Formula	Space group	Method	Result
trigonal Al2Co2Si	P-3m1	DFT (r2SCAN)	K_0 175 GPa
cubic AlAu2Y	Fm-3m	DFT (r2SCAN)	net spin moment 0.00 μB per atom
hexagonal NiRaO3	P6_3/mmc	DFT (r2SCAN)	G 34 GPa; Young's modulus E 90 GPa
monoclinic MoNb3Ti2C6	C2/m	DFT (r2SCAN)	formation energy per atom -0.66 eV per atom